Within SCAN, AlCd₃GaO₈Sn in Cm (-2% isotropic strain within the (010) plane) (remark: doubtful) is found to have a reciprocal of the direction-averaged inverse hole effective mass of 2.735 m_0.

Within GLLB-SC, GeSSeSn in Pm is found to have a reciprocal of the direction-averaged inverse hole effective mass of 0.513 m_0.

ordered W₀.₅Mo₀.₅O₃ in Pmm2 (+1.5% biaxial strain in (010), no Poisson relaxation) was studied in GGA-PBE (remark: doubtful: the gap is so narrow that the bands may be inverted), where its reciprocal of the direction-averaged inverse hole effective mass equals 1.762 m_0.

Within GGA-PBE, K₂PSbSn₂ in P3m1 (remark: doubtful: the gap is so narrow that the bands may be inverted) is found to have a reciprocal of the direction-averaged inverse hole effective mass of 0.220 m_0.

Within RPBE, HfSiC2 in P3m1 is found to have a reciprocal of the direction-averaged inverse hole effective mass of 0.906 m_0.

BaHf₂O₆Sr in P4/mmm ([001]–[110] shear strain: +4.5%) was studied in r²SCAN (remark: doubtful), where its reciprocal of the direction-averaged inverse hole effective mass equals 1.353 m_0.

O₆PbSrTiZr in Pmm2 (+3% strain applied along the [001] axis) was studied in SCAN, where its reciprocal of the direction-averaged inverse hole effective mass equals 0.575 m_0.

ScInAlN3 in P3m1 (P3m1 order with 25% unlike pairs) was studied in r²SCAN, where its reciprocal of the direction-averaged inverse hole effective mass equals 0.862 m_0 and its energy relative to the P3̄m1 ordering with 33% unlike pairs equals -3.775 meV atom⁻¹.

Pb2ZrTiO6 in R3m (-1% uniaxial strain along [0001]) was studied in AM05, where its reciprocal of the direction-averaged inverse hole effective mass equals 0.599 m_0.

Within GGA-PBEsol, O₆SnSr₂Ti in Amm2 (remark: doubtful) is found to have a reciprocal of the direction-averaged inverse hole effective mass of 1.096 m_0.

AsIn₆P₅ in R3 was studied in GGA-PBE, where its reciprocal of the direction-averaged inverse hole effective mass equals 0.086 m_0.

α-AlLiO₂ was studied in GGA-PBE, where its reciprocal of the direction-averaged inverse hole effective mass equals 1.808 m_0.

HgS₆Zn₅ in P3m1 was studied in PBE+D3, where its reciprocal of the direction-averaged inverse hole effective mass equals 0.519 m_0.

Within GGA-PBE, Al₃B₂N₆Y in P3m1 is found to have a reciprocal of the direction-averaged inverse hole effective mass of 1.615 m_0.

Within r²SCAN, BaO₆SnZr₂ in Pmm2 (-2.4% isotropic strain within the (010) plane) (remark: doubtful) is found to have a reciprocal of the direction-averaged inverse hole effective mass of 1.642 m_0.

ordered AlSe₀.₇₅S₀.₂₅ in P3m1 was studied in PBE+D3, where its reciprocal of the direction-averaged inverse hole effective mass equals 0.503 m_0.